Simulation summary

Within PET-MAD, in a cluster expansion on structures that the potential relaxed and DFT didn't, PtCu (P63/mmc) is found to have a critical temperature for disordering predicted by a machine-learned interatomic potential's cluster expansion of 1221 K, a T for full site disorder (MLIP-based CE) of 1776 K, a fraction of antisite defects at 1000 K (ML potential cluster expansion) of 5.7 % and an ordering energy from an MLIP-based cluster expansion of 72 meV per atom.
Within PET-MAD, in a cluster expansion on structures that the potential relaxed and DFT didn't, cubic MgPd₂Sn (#225) (pair: Mg Sn) is found to have a critical temperature for disordering predicted by a machine-learned interatomic potential's cluster expansion of 2190 K, a T for full site disorder (MLIP-based CE) of 2220 K, a fraction of antisite defects at 1000 K (ML potential cluster expansion) of 0.1 % and an ordering energy from an MLIP-based cluster expansion of 77 meV per atom.
tetragonal LuMgIn₂ (#123) (pair: In Mg) was studied in PET-MAD, in a cluster expansion on structures that the potential relaxed and DFT didn't, where its critical temperature for disordering predicted by a machine-learned interatomic potential's cluster expansion equals 870 K, its T for full site disorder (MLIP-based CE) equals 900 K, its fraction of antisite defects at 1000 K (ML potential cluster expansion) equals 66.7 % and its ordering energy from an MLIP-based cluster expansion equals 42 meV per atom.
tetragonal NbBeB (#109) (pair: B Be) was studied in PET-MAD, in a cluster expansion on structures that the potential relaxed and DFT didn't, where its critical temperature for disordering predicted by a machine-learned interatomic potential's cluster expansion equals 1454 K, its T for full site disorder (MLIP-based CE) equals 1484 K, its fraction of antisite defects at 1000 K (ML potential cluster expansion) equals 2.0 % and its ordering energy from an MLIP-based cluster expansion equals 64 meV per atom.
Within PET-MAD, in a cluster expansion on structures that the potential relaxed and DFT didn't, A15 Nb₃Pt (#223) (pair: Nb Pt) is found to have a critical temperature for disordering predicted by a machine-learned interatomic potential's cluster expansion of 3879 K, a fraction of antisite defects at 1000 K (ML potential cluster expansion) of 0.4 % and an ordering energy from an MLIP-based cluster expansion of 186 meV per atom.
hexagonal Th₃Be₂Si₃H (#189) (pair: Be Si) was studied in PET-MAD, in a cluster expansion on structures that the potential relaxed and DFT didn't (remark: or higher), where its critical temperature for disordering predicted by a machine-learned interatomic potential's cluster expansion equals 4000 K and its T for full site disorder (MLIP-based CE) equals 4000 K.
Within PET-MAD, in a cluster expansion on structures that the potential relaxed and DFT didn't, Ru2HfAl (Fm-3m) (pair: Al Hf) is found to have a critical temperature for disordering predicted by a machine-learned interatomic potential's cluster expansion of 1076 K, a T for full site disorder (MLIP-based CE) of 1116 K, a fraction of antisite defects at 1000 K (ML potential cluster expansion) of 10.4 % and an ordering energy from an MLIP-based cluster expansion of 35 meV per atom.
Within PET-MAD, in a cluster expansion on structures that the potential relaxed and DFT didn't, Ba2BiSb2 (Immm) (pair: Bi Sb) is found to have a critical temperature for disordering predicted by a machine-learned interatomic potential's cluster expansion of 917 K, a fraction of antisite defects at 1000 K (ML potential cluster expansion) of 29.7 % and an ordering energy from an MLIP-based cluster expansion of 30 meV per atom.